Calculated properties

Task: estimate the detailed balance with unit sticking on rev-vdW-DF2 result for RhCl(PF3)2* on Al/Rh-terminated RhAl(110) (remark: this method missed its lab check on binding energies; some starts fell apart, so it may be short-lived).
Answer: base-10 logarithm of the desorption rate constant in s⁻¹ at 200 °C -14.4, base-10 logarithm of the desorption rate constant in s⁻¹ at 300 °C -8.8 and base-10 logarithm of the desorption rate constant in s⁻¹ at 400 °C -5.0

Q: What does detailed balance with unit sticking on r2SCAN+rVV10//rev-vdW-DF2 give for SiH3F/IrSi(011), Si-terminated, axes b < a < c (remark: the same calculation in rev-vdW-DF2 missed its lab check on binding energies; some starts fell apart, so it may be short-lived)?
A: The base-10 logarithm of the desorption rate constant in s⁻¹ at 200 °C is 11.4, the base-10 logarithm of the desorption rate constant in s⁻¹ at 300 °C is 11.9 and the base-10 logarithm of the desorption rate constant in s⁻¹ at 400 °C is 12.2.